{"formula": "diamond cubic Si", "sg": "Fd-3m", "case": "Pt on Si's site next to interstitial Li, charge 0, spin 1/2, about C1 symmetry, nucleus: Si with 1 Pt at 2.34 Å, 3 Si at 2.37 to 2.38 Å and 1 Li at 2.66 Å, 2.34 Å from the atom with the most spin", "xc": "PBEsol on HSE06 geometries", "remark": "the ground state is unsure", "∫(ρ↑ − ρ↓) dV over the atom's Voronoi cell [electrons]": 0.018}
{"formula": "a-InGaZnO (In:Ga:Zn = 10:1:1)", "case": "In atom (neighbours O at 2.06, 2.16, 2.19 and 2.25 Å; H at 1.76 Å; nearest metal Zn at 3.12 Å; 1.76 Å from the defect) at interstitial H (charge -1; as H on metal; nearest metals In at 1.8 Å, In at 2.8 Å, Zn at 2.9 Å, Ga at 3.2 Å and In at 3.2 Å)", "xc": "r²SCAN ΔSCF", "remark": "not checked against measurements; a learned potential made the glass; usually not the lowest form at this charge; includes a lasting rearrangement of the glass; without the cell's charged background, about 0.2 eV higher per unit of positive charge", "In 3d binding energy relative to the average for indium in the defect-free film [eV]": 0.05}